r²SCAN predicts that YbPdGa2 (#63) has a ρλ along the worst axis of 11.7 ×10⁻¹⁶ Ω m².
r²SCAN predicts that AmMoN3 (#15) has a ρλ along the worst axis of 135 ×10⁻¹⁶ Ω m² and a degree of transport spin polarisation of 100 %.
r²SCAN gives Mg3Zn8In (#156) a ρλ along the worst axis of 13.8 ×10⁻¹⁶ Ω m².
r²SCAN gives Ba2Ag3In4Al (#115) a ρλ along the worst axis of 34.2 ×10⁻¹⁶ Ω m².
r²SCAN predicts that Pd12Pt3Ag (#123) has a ρλ along the worst axis of 11.5 ×10⁻¹⁶ Ω m² and a degree of transport spin polarisation of 13 %.
r²SCAN gives La2PtCu4Ge3 (#115) a ρλ along the worst axis of 25.1 ×10⁻¹⁶ Ω m².
r²SCAN gives Nb4GeB2P (#187) a ρλ along the worst axis of 26.6 ×10⁻¹⁶ Ω m².
r²SCAN gives Cu3SiS4 (#121) a ρλ along the worst axis of 24.0 ×10⁻¹⁶ Ω m².
r²SCAN predicts that Rh2GaB2 (#139) has a ρλ along the worst axis of 38.1 ×10⁻¹⁶ Ω m².
r²SCAN predicts that Hf5Sn3S (#193) has a ρλ along the worst axis of 44.0 ×10⁻¹⁶ Ω m².
r²SCAN gives TaNbRh2 (#123) a ρλ along the worst axis of 6.37 ×10⁻¹⁶ Ω m².
r²SCAN predicts that FeCo2Pt (#139) has a ρλ along the worst axis of 8.95 ×10⁻¹⁶ Ω m² and a degree of transport spin polarisation of 50 %.
r²SCAN predicts that Nd2MgCu2 (#127) has a ρλ along the worst axis of 16.6 ×10⁻¹⁶ Ω m².
r²SCAN gives Sc3ZrB8 (P6/mmm) a ρλ along the worst axis of 23.5 ×10⁻¹⁶ Ω m².
r²SCAN gives Pd8Pt2Ge (#12) a ρλ along the worst axis of 14.2 ×10⁻¹⁶ Ω m².
r²SCAN predicts that MgNbAu2 (#123) has a ρλ along the worst axis of 12.4 ×10⁻¹⁶ Ω m².
r²SCAN gives MgAgZn (#71) a ρλ along the worst axis of 12.4 ×10⁻¹⁶ Ω m².
r²SCAN gives CaRhIn6 (#123) a ρλ along the worst axis of 19.3 ×10⁻¹⁶ Ω m².
r²SCAN predicts that Sr2NiIrIn4 (#38) has a ρλ along the worst axis of 28.1 ×10⁻¹⁶ Ω m².
r²SCAN gives Cu3SiO4 (#121) a ρλ along the worst axis of 72.0 ×10⁻¹⁶ Ω m² and a degree of transport spin polarisation of -100 %.
r²SCAN predicts that Sc2Fe6Ge3 (#189) has a ρλ along the worst axis of 40.3 ×10⁻¹⁶ Ω m².
r²SCAN predicts that Zr9S2 (#141) has a ρλ along the worst axis of 40.4 ×10⁻¹⁶ Ω m².
r²SCAN gives TiNiP (#62) a ρλ along the worst axis of 28.7 ×10⁻¹⁶ Ω m².
r²SCAN gives Sc4CoPd2Ag (#166) a ρλ along the worst axis of 37.2 ×10⁻¹⁶ Ω m².